First-principles data

When rhombohedral Ba2CoIrGa6 (R-3m, rhombohedral) is calculated with r2SCAN (remark: metallic, and in good metals electrons carry most of the heat), the Pugh's ratio B/G is 2.37, the speed of sound (longitudinal) is 4.15 km s⁻¹, the transverse acoustic velocity is 2.16 km s⁻¹, the average sound velocity is 2.41 km s⁻¹, the T_Debye is 259 K and the κ_min is 0.61 W/(m·K). We ran r2SCAN on orthorhombic Ir2In2Ga (Immm, orthorhombic) and found that its imaginary dielectric function ε_2 (interband only) at 0.5 eV is 94, its imaginary dielectric function ε_2 (interband only) at 0.75 eV is 63, its imaginary dielectric function ε_2 (interband only) at 1 eV is 26, its imaginary dielectric function ε_2 (interband only) at 1.25 eV is 18, its imaginary dielectric function ε_2 (interband only) at 1.5 eV is 14 and its imaginary dielectric function ε_2 (interband only) at 2 eV is 8.2. We ran r²SCAN+rVV10 on hexagonal Ba3Ir (P63/mcm, hexagonal) and found that its magnetization is 0.016 T and its spin polarisation P(E_F) is -2 %. We ran r2SCAN on tetragonal TiTaRhAu (P4mm, tetragonal) and found that its principal component of the electric field gradient at the titanium site is 1.31 ×10²¹ V/m², its η_Q(Ti) is 0.00, its abs(C_Q) for Ti is 7.80 MHz, its highest nuclear quadrupole resonance frequency of titanium is 1.67 MHz, its principal component of the electric field gradient at the tantalum site is 9.64 ×10²¹ V/m² and its η_Q(Ta) is 0.00.